* C7H7NO5U [P-1]: r2SCAN+rVV10 average partial charge on nitrogen by Bader partitioning -1.35 e, average partial charge on hydrogen by Bader partitioning 0.16 e, average partial charge on uranium by Bader partitioning 3.09 e, average partial charge on carbon by Bader partitioning 0.40 e, average partial charge on oxygen by Bader partitioning -1.12 e
* triclinic CrCa2N3 [P-1, no. 2]: DFT-r2SCAN average partial charge on calcium by Bader partitioning 1.50 e, average partial charge on chromium by Bader partitioning 1.58 e, average partial charge on nitrogen by Bader partitioning -1.53 e
* tetragonal U4BaO10 [I4/mmm, no. 139]: r2SCAN+U average partial charge on barium by Bader partitioning 1.57 e, average partial charge on uranium by Bader partitioning 2.76 e, average partial charge on oxygen by Bader partitioning -1.26 e
* NaCaMn2(HPO4)2(PO4) [C2/c]: r2SCAN+U average partial charge on sodium by Bader partitioning 0.90 e, average partial charge on calcium by Bader partitioning 1.68 e, average partial charge on manganese by Bader partitioning 1.60 e, average partial charge on hydrogen by Bader partitioning 0.67 e, average partial charge on phosphorus by Bader partitioning 3.87 e, average partial charge on oxygen by Bader partitioning -1.56 e
* Ca2ScVO6 [P21/c]: DFT-r2SCAN average partial charge on calcium by Bader partitioning 1.60 e, average partial charge on scandium by Bader partitioning 2.07 e, average partial charge on vanadium by Bader partitioning 2.40 e, average partial charge on oxygen by Bader partitioning -1.28 e
* triclinic Cu13As2 [P-1, no. 2]: DFT-r2SCAN average partial charge on copper by Bader partitioning 0.06 e, average partial charge on arsenic by Bader partitioning -0.39 e
* orthorhombic Na2KBO3 [Pmmn, no. 59]: DFT-r2SCAN average partial charge on potassium by Bader partitioning 0.83 e, average partial charge on sodium by Bader partitioning 0.86 e, average partial charge on boron by Bader partitioning 2.37 e, average partial charge on oxygen by Bader partitioning -1.65 e
* monoclinic Ga5Cu2La5 [C2/m, no. 12]: DFT-r2SCAN average partial charge on lanthanum by Bader partitioning 1.30 e, average partial charge on copper by Bader partitioning -0.70 e, average partial charge on gallium by Bader partitioning -1.02 e